DFT results

At the GGA-PBEsol level, Sn3In2O6 in I4/mmm shows a volume of 15.4 Å³ per atom.
At the GGA-PBE level, Cr3Pd7Au2 in Pmmn shows a lattice constant a of 5.577 Å, a lattice constant b of 13.72 Å and a lattice constant c of 4.845 Å.
At the r2SCAN+rVV10 level, Pb2CuTeO6 in I4/m (+2% biaxial strain in the (001) plane, other dimensions held) shows a mean electron effective mass of 1.42 electron masses.
At the r²SCAN level, orthorhombic IrSi shows a density of states within about 0.2 eV of the Fermi level of 0.341 states/eV per atom.
At the PBEsol+SOC level, NiRu in Pm-3m (at 1.5 GPa) shows a calculated band gap of 0.00 eV.
At the SevenNet-0 (machine-learned potential) level, Ba2CeZrO6 in P4/mmm (+1.2% uniaxial strain along [110]) shows an energy relative to the unstrained cell of 1.387 meV/atom and a uniaxial stress, positive in tension of 2.201 GPa.
At the GGA-PBEsol level, CsScF4 in I-4m2 shows a mean electronic relative permittivity of 2.200, a long-wavelength refractive index (mean over directions) of 1.483 and a birefringence (extraordinary less ordinary index) of 0.010.
According to GGA-PBE, Ta3Ge2Si4 in C2 (+2% uniaxial strain along [100]) has a density of states within about 0.2 eV of the Fermi level of 0.369 states/eV per atom, an energy relative to the unstrained cell of 5.373 meV/atom and a uniaxial stress, positive in tension of 5.659 GPa.
According to r²SCAN, FeNi in R-3m has a net magnetic moment of 1.73 μB per atom. In the lab, Fe0.5Ni0.5 (alloy, Fm-3m) shows a saturation moment per atom of 1.56 μB (single crystal, 300 K, disordered, volume magnetization).
At the GFN1-xTB (tight binding) level, Ga3AlAs4 in Cm (-0.5% biaxial strain in the (001) plane) (remark: without LO-TO splitting) shows a highest zone-center phonon frequency of 328 cm⁻¹.
At the GGA-PBE level, Na3H6TaO7 in R3 (+2.4% biaxial strain in the (0001) plane, other dimensions held) shows a mean electron effective mass of 0.55 electron masses.
At the r²SCAN level, ordered GeZr0.5Ti0.5O3 in P4/mmm shows a mean electron effective mass of 0.28 electron masses.